First-principles data

With DFT-r2SCAN, we obtain for SrSc7In8Te16 [C2/m, #12] an average volume per atom of 31.3 A^3/atom.
With r2SCAN+rVV10, we obtain for Pd3Pb3Bi4 [I422] a ρ_calc of 11.97 g/cm³, a signed distance to the hull of all other phases (positive above) of 35 meV atom⁻¹, a cohesive energy of 3.45 eV per atom and a density of states at the Fermi level of 0.42 per eV per atom.
Calculations on CoSnTe [Pbca, #61] with DFT-r2SCAN yield a ρ_calc of 8.33 g/cm³, a signed distance to the hull of all other phases (positive above) of 113 meV atom⁻¹ and a cohesive energy of 3.47 eV per atom.
With DFT-r2SCAN, we obtain for the (100) surface of V6Ni16Si7 [Fm-3m] a work function of 4.91 eV.
Calculations on a Be4Zn2As2Te3(118) slab [I-4m2, #119] with DFT-r2SCAN (remark: may be polar) yield a γ_surf of 0.58 J/m².
With r2SCAN+U ΔSCF, scaled to measurement, we obtain for C2AS (Ca2Al2SiO7) [P21, #4] an est. first 4f-to-5d transition energy of Ce(III) in absorption of 3.45 eV.
Calculations on a Cu5Zr12N18(0001) slab [P-62m, #189] with DFT-r2SCAN yield a work function of 5.38 eV.
With DFT-r2SCAN, we obtain for a ThPt12(100) slab [I4/mmm, #139] a γ_surf of 1.56 J/m².
With DFT-r2SCAN, we obtain for Lu3TaO7 [P21/c] an E_form of -3.67 eV per atom.
Calculations on TlIn3(OH)8F4 [P-1, #2] with HSE06+D3 yield an average volume per atom of 10.6 A^3/atom.
Calculations on LuCdAsSe [P3m1, #156] with DD-r2SCANH with spin-orbit coupling yield a DD-r2SCANH minimum direct gap minus fundamental gap of 0.33 eV.
Calculations on Ti2ReSi [Fm-3m, #225] with DFT-r2SCAN yield an E_form of -0.46 eV per atom.
Calculations on the (100) surface of pyrite-type PtSb2 [Pa-3] with r2SCAN+rVV10 yield a γ_surf of 1.08 J/m².
Calculations on a TaNbAuN(150) slab [Cmcm, #63] with DFT-r2SCAN yield a work function of 3.89 eV.
Calculations on the (11-20) surface of Ir2SnTe [P-6m2] with DFT-r2SCAN yield a work function of 4.65 eV.
With DFT-r2SCAN, we obtain for a neutral O vacancy in KBa7Sc4Nb4O24 [P-43m] a change in net magnetic moment per vacancy of 0.00 μB.